rev-vdW-DF2 gives SiClI* on Si-terminated TiSi2(021) (C49 phase, cell with a < c < b) a shortest bond from adsorbate Si to surface Si of 2.39 Å, a Cl-Si bond length within the adsorbate of 2.10 Å and a Si-I bond length within the adsorbate of 2.52 Å.

rev-vdW-DF2 gives surface-bound SiHCl2 on silicon-terminated tetragonal MoSi2(112) (remark: some starts fell apart, so it may be short-lived) a shortest bond from adsorbate Si to surface Si of 2.34 Å, a Cl-Si bond length within the adsorbate of 2.08 Å and a Si-H bond length within the adsorbate of 1.49 Å.

rev-vdW-DF2 gives SiH2 adsorbed on Ni/Si-terminated NiSi(010) (axes b < a < c) a shortest bond from adsorbate Si to surface Si of 2.31 Å, a shortest bond from adsorbate Si to surface Ni of 2.51 Å, a shortest bond from adsorbate H to surface Ni of 1.68 Å and a longest Si-H bond length within the adsorbate of 1.61 Å.